Calculated properties

amorphous InGaZnO4, O atom (neighbours Ga at 1.85 Å (which has 3 O), Zn at 1.92 Å (5 O), In at 2.14 Å (5 O), Zn at 2.16 Å (4 O); 2.58 Å from the defect) at an O vacancy (charge +1; the missing O was bonded to 1 In, 1 Ga and 2 Zn; nearest metals Ga at 1.8 Å, Zn at 2.1 Å, Zn at 2.1 Å, In at 2.7 Å and In at 3.2 Å)
functional: LAK on r²SCAN geometries
remark: a learned potential made the glass; this form is never the stable one in HSE06
local s spin magnetization inside the PAW sphere: 0.005 electrons
p spin population ρ_p inside the atom's PAW sphere: 0.047 electrons

Ga2O3 with an amorphous structure, O atom (neighbours Ga at 1.87 Å (which has 4 O), Ga at 1.87 Å (4 O), Ga at 1.88 Å (3 O); 2.98 Å from the defect) at an O vacancy (charge +1; the missing O was bonded to 3 Ga; nearest metals Ga at 1.9 Å, Ga at 2.2 Å, Ga at 2.3 Å, Ga at 3.3 Å and Ga at 3.4 Å)
functional: r2SCAN
remark: a learned potential made the glass; this form is never the stable one in HSE06
local s spin magnetization inside the PAW sphere: 0.008 electrons
p spin population ρ_p inside the atom's PAW sphere: 0.056 electrons

amorphous In-Zn-O with In:Zn = 5:1, In atom (neighbours O at 2.04, 2.06 and 2.07 Å; nearest metal Zn at 3.09 Å; 1.73 Å from the defect) with the most spin in its sphere at an O vacancy (charge +1; the missing O was bonded to 1 In and 2 Zn; nearest metals In at 1.7 Å, Zn at 2.1 Å, Zn at 2.7 Å, In at 3.6 Å and In at 3.6 Å)
functional: LAK on r²SCAN geometries
remark: a learned potential made the glass; this form is never the stable one in HSE06
local s spin magnetization inside the PAW sphere: 0.119 electrons
p spin population ρ_p inside the atom's PAW sphere: 0.110 electrons
local d spin magnetization in the PAW sphere: -0.005 electrons

non-crystalline In–Ga–Zn oxide with [In]:[Ga]:[Zn] = 2:3:1, O atom (neighbours Ga at 1.82 Å (which has 4 O), In at 2.10 Å (6 O), In at 2.17 Å (3 O); 2.78 Å from the defect) at an O vacancy holding one H (charge 0; as H on metal; the missing O was bonded to 2 Ga and 1 Zn; nearest metals Zn at 2.1 Å, In at 2.1 Å, In at 2.5 Å, Ga at 3.2 Å and Ga at 3.6 Å)
functional: HSE06 on r²SCAN geometries
remark: a learned potential made the glass; this form is never the stable one in HSE06
local s spin magnetization inside the PAW sphere: 0.008 electrons
p spin population ρ_p inside the atom's PAW sphere: 0.050 electrons